At the harmonic transition-state theory on rev-vdW-DF2 level, the splitting of an AlF adsorbate into aluminum and fluorine adatoms on the NiAl(100) face terminated by its aluminum layer (remark: this method missed its lab check on barriers) shows a log10 kf(200 °C) in s⁻¹ of 6.3, a log10 kf(300 °C) in s⁻¹ of 7.4, a log10 kf(400 °C) in s⁻¹ of 8.1, a 300 °C reverse rate constant per site at unit coverages, log10(k/s⁻¹) of 5.1 and a log10 of the reactive sticking coefficient at 300 °C of 0.0.

According to r2SCAN+rVV10, the reaction AsH2C(CH3)3(g) + CH3* → AsHC(CH3)3* + CH4(g) (exchange with a surface group; the molecule's H atom bonds to the surface group's C atom, and the rest of the molecule stays on the surface) at a surface Al atom on otherwise clean AlSb(110) (a neighbouring Sb bears H, 1.61 nm² cell) (remark: not checked against measurements) has an adsorption energy of the reactant before it reacts (negative values mean binding) of -1.25 eV, an E(separated products) − E(separated reactants) of -0.82 eV, a reaction energy ΔE, separated reactants → adsorbed products (before desorption) of -1.04 eV and an energy of desorption of the gaseous product of 0.22 eV.

According to HSE06 ΔSCF, a Zn atom (bonded to 3 O at 1.89 to 2.01 Å and 1 N at 1.96 Å; bonded to the added N; 1.4 Å into the amorphous In3GaZn2O8 from the interface) at an O vacancy with added NH (charge 0; 0.1 Å into the amorphous In3GaZn2O8 from the interface) in a stack of amorphous HfO₂ film on amorphous In₃GaZn₂O₈ (remark: atoms' shifts narrowly missed their lab check; one small model of the interface; a lower structure may be missing) has a zinc 2p binding energy minus its average over the interior of the amorphous In₃GaZn₂O₈ lacking the defect of -0.45 eV.

According to HSE06, interstitial fluorine near the interface between amorphous HfO₂ and the underlying amorphous InGaZn₄O₇ (0.0 Å into the amorphous InGaZn4O7 from interface 1, bonded to 2 Hf + 1 Zn at charge -1, Fermi level at the VBM of amorphous InGaZn4O7, against F2 molecules) (remark: one site in one model; includes a wider rearrangement of the stack; not checked against measurements) has a formation energy of the defect with charge q = -1 of -0.06 eV.